Calculated properties

O$_3$ on graphite(0001), molecular adsorbate, areal density 0.77 nm⁻² by r2SCAN+rVV10 → deformation energy of the surface 0.00 eV, molecular deformation energy on adsorption 0.03 eV, adsorbate-surface interaction energy E$_{int}$ at the adsorbed geometry -0.46 eV, nonlocal correlation contribution to the adsorption energy (dispersion) -0.14 eV, change in zero-point vibrational energy on adsorption 0.00 eV, highest normal-mode wavenumber of the adsorbate in the harmonic approximation 1127 1/cm
monoclinic zirconia, point defect Y$_{\mathrm{Zr}}$, charge 0, spin 1/2, about C1 symmetry, nucleus: O with 3 Zr at 2.05 to 2.17 Å, 2.77 Å from the atom with the most spin by DD-PBE0 on HSE06 geometries (remark: a lower, rearranged state exists) → ¹⁷O A$_{iso}$ -9.53 MHz, uniaxial hyperfine constant b of the oxygen-17 nucleus (A∥ = a + 2b) -10.8 MHz, nuclear quadrupole coupling constant of ¹⁷O -1.42 MHz, Voronoi spin population of the atom 0.063 electrons
interstitial O near the interface of amorphous HfO2 on amorphous InGaZnO4, 1.1 Å into the amorphous InGaZnO4 from interface 1, bonded to 1 Hf + 1 O + 1 Zn at charge +2, bonded to 2 In + 1 Zn at charge -2 by HISS (remark: one site in one model; a metastable level in HSE06; includes a wider rearrangement of the stack; the defect moves or rebonds away from this site; the same calculation in HSE06 missed its lab check) → +1/0 CTL referenced to the VBM of amorphous InGaZnO$_4$ 1.64 eV
α-cristobalite SiO$_2$ (101) with silanol number α$_{OH}$ = 4.9 nm⁻² (single silanols), Cl atom (in Cl3HMoO2; bonded to Mo) of the adsorbed product of the step O-MoCl4* + H2O2 → O-MoCl3(OOH)* + HCl (earlier: MoCl5 binds at O-H and loses Cl as HCl), surface coverage 0.61 nm⁻² by PBEsol ΔSCF on r2SCAN+rVV10 geometries (remark: its lab check passed, but had no case like this; the product may have lower forms) → Cl 2p3/2 core-level binding energy (CLBE, from the surface's pre-adsorption vacuum level, aligned to one measured peak) 204.88 eV
cubic purple plague [Fm-3m, #225], suspended (110)-oriented film, 0.21 nm in thickness,, thickness of 1 atomic plane by r²SCAN (remark: this method missed its lab check on elements' work functions) → Φ 4.31 eV
adsorbate-free Ni(111), surface Ni atom (bonded to H and 9 Ni; level with the adsorbate-free surface's top heavy atom; one of 2 alike) beside the adsorbed product of the step NH3 → NH2* + H* (NH3 dissociates at a bond to H), surface coverage 1.20 nm⁻² by RPBE ΔSCF on r2SCAN+rVV10 geometries (remark: its calibration, in a metal, may not carry over; the product may have lower forms; about the mean of a spin-split line) → Ni 2p3/2 core-level binding energy (CLBE, Fermi-level reference, aligned to one measured peak) 851.87 eV
metathesis reaction TiHI$_3$ + AlH$_3$ → TiH$_2$I$_2$ + AlH$_2$I in the gas phase by PBE0-D3(BJ)//ωB97X-D3(BJ) (remark: not checked against measurements) → ΔH$_r$(T = 298 K) 40.9 kJ/mol
amorphous In-Ga-Zn oxide (In:Ga:Zn = 2:1:3), In atom (bonded to 5 O; 3.53 Å from the defect) at an O vacancy (charge 0; the missing O was bonded to 1 Ga and 2 Zn; nearest metals Ga at 1.4 Å, Zn at 1.5 Å, Zn at 2.1 Å, Zn at 3.1 Å and In at 3.5 Å) by HSE06 on r2SCAN geometries (remark: such values missed their lab check, which had only other elements; a learned potential made the glass) → C_Q (e²qQ/h) of ¹¹⁵In -306 MHz
amorphous indium-zinc oxide (1:2 In:Zn), O atom (neighbours In at 2.07 Å (which has 5 O), In at 2.16 Å (5 O), In at 2.19 Å (6 O)), pristine structure from quench run 6, 1 eV line broadening, absolute energy scale set by the measured peak of ZnO by LAK with a full core hole on r2SCAN geometries (remark: such values missed their lab check; a learned potential made the glass) → O K-edge absorption onset at a cross section of 0.25 Mb 530.92 eV, center of mass of the O K-edge XAS spectrum between 528 and 548 eV 538.32 eV, energy of the 1st of 2 peaks in the oxygen K-edge X-ray absorption spectrum 532.4 eV, hν at the 2nd of 2 O K-edge absorption maxima 538.6 eV
m-hafnium oxide, (H$_{\mathrm{i}}$–Ba$_{\mathrm{Hf}}$) defect complex, charge 0, spin 1/2, about C1 symmetry, nucleus: O with 3 Hf at 2.00 to 2.88 Å, 1 O at 2.04 Å and 1 Ba at 2.44 Å, 2.04 Å from the atom with the most spin by r2SCAN on HSE06 geometries (remark: this charge is never the stable one) → nuclear quadrupole coupling constant of ¹⁷O -5.91 MHz, Voronoi spin population of the atom 0.415 electrons
adsorbate-free W(110), F atom (bonded to W of the surface) of reacted hexafluorobutadiene (split into 3 × F (on W) and C4F3 (on W)), surface coverage 0.88 nm⁻² by RPBE ΔSCF on r2SCAN+rVV10 geometries (remark: not checked against measurements; other products may be lower) → E$_B$(F 1s) plus adsorbate-free surface work function, minus E$_B$ of F bonded to C in gaseous C$_4$F$_6$ (F–C 1.31 Å) -6.12 eV
β-Si$_3$N$_4$(0001) with 6.0 NH$_2$/nm² and 6.0 NH/nm², band of the antisymmetric N-H stretch of weakly hydrogen-bonded NH2 bonded to Hf and Si (the lower in wavenumber of 2 such; one mode per cell) at the reacting site after the step N-H* + N-HfCl3* → (N)2HfCl2* + HCl (earlier: HfCl4 binds at N-H and loses Cl as HCl), 1.5 nm² surface cell by r2SCAN+rVV10 (remark: such values missed their lab check in r2SCAN+rVV10; the product may have lower forms) → harmonic frequency ω 3491 1/cm, harmonic wavenumber ν̃ of the deuterated analogue (D instead of H) 2568 1/cm
F_O in amorphous In-Ga-Zn-O (In:Ga:Zn = 2:1:1), fourfold O site in the pristine host, with Zn at 1.94 Å and In at 2.12, 2.14 and 2.19 Å by HSE06 (remark: a learned potential made the glass; not checked against measurements; one site in one model) → Fermi level, counted upwards from the conduction band minimum, at which the ion takes two electrons and parts into a neutral O vacancy and a distant ion (charge +1) 0.65 eV
cadmium telluride, point defect Pb$_{\mathrm{Cd}}$, total magnetization (μB): 0 for q = +2, 1 for q = +1 by DD-r2SCAN (remark: such values missed their lab check) → lattice relaxation energy in charge state +2, starting from the relaxed structure of charge state +1 0.24 eV, Huang–Rhys factor for lattice relaxation after the charge-state change +1 → +2, evaluated in charge state +2 18, ħω_eff, charge state q = +2, along the +2/+1 configuration coordinate 12 meV, lattice relaxation energy in charge state +1, starting from the relaxed structure of charge state +2 0.29 eV, Huang–Rhys factor for lattice relaxation after the charge-state change +2 → +1, evaluated in charge state +1 22, ħω_eff, charge state q = +1, along the +2/+1 configuration coordinate 13 meV
gallium adatom on ruthenium (0001) by transition-state theory on PBEsol with r2SCAN+rVV10's prefactor (remark: the same calculation in r2SCAN+rVV10 missed its lab check on barriers) → hopping rate per path in the easiest direction at 25 °C 6e+09 s⁻¹, hopping rate per path in the easiest direction at 100 °C 2e+10 s⁻¹, hopping rate per path in the easiest direction at 250 °C 7.7e+10 s⁻¹
reaction 5/2 AlH3(N(CH3)3)(g) + 1/4 [CuCl]4(g) → CuAl2(s) + 1/2 AlHCl2(g) + 5/2 N(CH3)3(g) + 7/2 H2(g) by CCSD(T) with measured sublimation enthalpies and rev-vdW-DF2's formation energy of the solid → ΔH$_r$ at 298 K -0.87 eV
a shorted capacitor of polar (Pca21) ZrO2 (001) between Mo(110) electrodes, 8 cation planes thick, bcc Mo strained to fit the film, abrupt single-domain model, polarization counted from cubic fluorite, with 1/2 O added and 1/2 H added for each outermost cation at its top interface, polarized away from the top interface by PBEsol on r2SCAN+rVV10 geometries (remark: the same calculation in HSE06 missed its lab check) → n-type Schottky barrier with polarisation pointing away from the interface 1.02 eV, electron barrier height for polarization directed toward the interface 1.15 eV, p-type SBH (polarization away from the interface) 2.81 eV, hole injection barrier at the electrode to which the polarization points 2.68 eV
Si$_3$N$_4$ on polar Al$_{0.25}$Ga$_{0.75}$N surfaces, Al atom (bonded to 3 N at 1.86 to 1.90 Å and 1 Se at 2.38 Å; bonded to the added Se; 1.0 Å into the Al0.25Ga0.75N from the interface at the metal face (0001) of Al0.25Ga0.75N) at an N dangling bond (backed by two Si and one Al) with Se in place of the N (charge +2; 1.4 Å into the amorphous Si3N4 from the interface at the metal face (0001) of Al0.25Ga0.75N) in a stack by r2SCAN ΔSCF on HSE06 geometries (remark: atoms' shifts narrowly missed their lab check; one small model of the interface; includes a wider rearrangement of the stack; its carriers may lie in a trap of the stack's own; a bond of the stack has broken; the frozen core made Al's shifts 12% off in test molecules) → Al 2p CLS vs. the mean BE in the defect-free Al$_{0.25}$Ga$_{0.75}$N interior 0.76 eV
amorphous mixed oxide of indium, gallium and zinc in the atomic proportions 2:3:1, Ga atom (bonded to 5 O; 3.94 Å from the defect) at an O vacancy (charge 0; the missing O was bonded to 1 In, 1 Ga and 1 Zn; nearest metals In at 1.8 Å, Ga at 2.0 Å, Zn at 2.2 Å, In at 3.3 Å and In at 3.5 Å) by HSE06 on r2SCAN geometries (remark: such values missed their lab check; a learned potential made the glass; includes a lasting rearrangement of the glass) → ⁷¹Ga quadrupolar coupling constant C_Q -22.9 MHz
Ge at an Ni site in a-Ni$_{60}$Nb$_{40}$, averaged over the different sites by r²SCAN (remark: not checked against measurements; a learned potential made the glass; only 2 sites gave a value) → ΔE$_{sub}$, reference: bulk Ge, bulk Ni -0.34 eV
the aqueous oxidation of the Si-P bond of SiH2(OH)-PH2 (a cluster model of phosphorus-doped silicon) by H2O2, 3 further explicit waters, etchant at 1 mol/L, multistep oxidation by r2SCAN-D4/SMD//B3LYP-D4 (remark: this method missed its lab check; the change with temperature is unreliable) → base-10 logarithm of the per-bond Eyring rate in s⁻¹ at 80 °C and an etchant concentration of 1 mol L⁻¹ 2.5
amorphous indium-zinc oxide (2:1 In:Zn), In atom (bonded to 5 O; to 4 O without the defect; 3.88 Å from the defect) at an O vacancy (charge +2; the missing O was bonded to 2 In and 1 Zn; nearest metals Zn at 1.5 Å, In at 2.1 Å, Zn at 2.7 Å, In at 2.9 Å and Zn at 3.1 Å) by r²SCAN (remark: not checked against measurements; a learned potential made the glass; without the cell's charged background, about 0.2 eV higher per unit of positive charge; with the core hole its sign may differ) → initial-state ΔBE(In 1s) vs. the In mean in the defect-free film 0.48 eV, In 1s binding energy shift in the initial-state approximation, relative to the same atom without the defect 0.30 eV
CH$_3$CH$_2$CHCH$_2$* → CH$_3$CHCHCH$_2$* + H* on Ir(100) by harmonic transition-state theory on r2SCAN+rVV10//rev-vdW-DF2 (remark: the same calculation in rev-vdW-DF2 missed its lab check on barriers) → log10 of the forward rate coefficient in s⁻¹ at 200 °C 10.7, log10 of the forward rate coefficient in s⁻¹ at 300 °C 11.0, log10 of the forward rate coefficient in s⁻¹ at 400 °C 11.3, common logarithm of the rate constant of the back reaction in s⁻¹ per site, at 300 °C and unit coverages 3.6, base-10 logarithm of the reactive sticking coefficient at 300 °C 0.0
borosilicate glass with four B to 15 Si (modelled as Si30B8O72), reaction Si-O + HCl → Si-Cl + H-O of one molecule with one Si-O bond, at one 1.61 Å bond picked as typical, with the attacked Si bonded to 4 O, and the leaving O to 2 Si at an angle of 144° to the bond, with the molecule beside it, before it reacts by r2SCAN+rVV10 (remark: the glass is a bond-switching model) → distance between the attacked Si and the leaving O 1.61 Å, Si–Cl_mol distance at the attacked Si 3.97 Å, separation of the migrating hydrogen from the molecule-derived chlorine 1.29 Å, leaving O–transferred H separation 3.64 Å
GaSe-type GaTe in a parallel bilayer, interlayer slip from the AbbA BccB to the AbbA CaaC stacking, site letters run upward through the stack, cations lowercase and anions uppercase by r2SCAN+rVV10 (remark: not checked against measurements; the shear stress is rough) → max. interlayer shear stress 265 MPa
amorphous SiOₓ with x = 1.75 (modelled as Si40O70), reaction Si-O + H2 → Si-H + H-O of one molecule with one Si-O bond, at one 1.63 Å bond picked as typical, with the attacked Si bonded to 3 O and 1 Si, and the leaving O to 2 Si at an angle of 144° to the bond by r2SCAN on r2SCAN+rVV10 geometries (remark: the same calculation in r2SCAN+rVV10 missed its lab check on reaction energies; the glass is a bond-switching model) → energy of the product minus that of the free molecule plus the empty glass 1.71 eV
gas-phase protolysis MoH2Cp2 + HN(CH3)2 → MoH(N(CH3)2)Cp2 + H2 by transition-state theory with Eckart tunneling on ωB97M-V//ωB97X-D3(BJ) (remark: this method missed its lab check on rates) → log10 of the fraction of collisions leading to reaction at 100 °C (high-pressure limit) -44.3, log10 of the fraction of collisions leading to reaction at 200 °C (high-pressure limit) -36.1, log10 of the fraction of collisions leading to reaction at 300 °C (high-pressure limit) -30.8, log10 of the fraction of collisions leading to reaction at 400 °C (high-pressure limit) -27.0
interstitial Ta in amorphous InGaZnO$_4$, E$_F$ at midgap by PBEsol on r2SCAN geometries (remark: not checked against measurements; a learned potential made the glass; the cell was lower at charge +4, which isn't counted) → thermodynamically stable charge state 5 e
a 5-atom Fe cluster on bare MgO(100), lowest form found, unreacted with the surface by PBEsol (remark: the same calculation in r2SCAN+rVV10 missed its lab check; a larger cell may hold a lower, longer shape) → energy required to detach a single atom from the cluster onto the bare surface as an isolated adatom 2.58 eV
amorphous indium-gallium oxide (1:2 In:Ga), O atom (neighbours Ga at 1.85 Å (which has 4 O), Ga at 1.87 Å (4 O), In at 2.21 Å (5 O); 3.74 Å from the defect) at an O vacancy holding one H (charge +1; as H on metal; the missing O was bonded to 1 In and 2 Ga; nearest metals Ga at 1.8 Å, Ga at 1.9 Å, In at 2.1 Å, Ga at 3.0 Å and Ga at 3.3 Å) by HSE06 ΔSCF on r2SCAN geometries (remark: not checked against measurements; a learned potential made the glass; without the cell's charged background, about 0.2 eV higher per unit of positive charge) → ΔBE(O 1s) relative to the O mean in the defect-free film 0.37 eV
zinc-blende ZnS [F-43m, #216], (v$_{\mathrm{Zn}}$–Li$_{\mathrm{Zn}}$) defect complex, in the most stable geometry along its diffusion pathway by r²SCAN (remark: the pair may not be bound; not checked against measurements) → lowest diagonal component of the elastic dipole tensor in its principal axes, for charge state -3 and a Fermi level at the valence band edge (positive if it swells the crystal) -3.7 eV, P$_2$ (principal elastic dipole components ordered P$_1$ ≤ P$_2$ ≤ P$_3$, positive = expansive), q = -3, E$_F$ = E$_{VBM}$ -3.3 eV, highest principal component of the elastic dipole tensor, P$_{max}$ (charge state -3, Fermi level at the valence band maximum, positive for expansion of the host) -3.1 eV
gallium nitride, (Li$_{\mathrm{Ga}}$–Al$_{\mathrm{Ga}}$) defect complex, charge 0, spin 1, about C1 symmetry, nucleus: Ga with 4 N at 1.92 to 1.96 Å, 1.96 Å from the atom with the most spin by r2SCAN on HSE06 geometries → e²qQ/h for ⁶⁹Ga 12.9 MHz, Voronoi spin population of the atom -0.005 electrons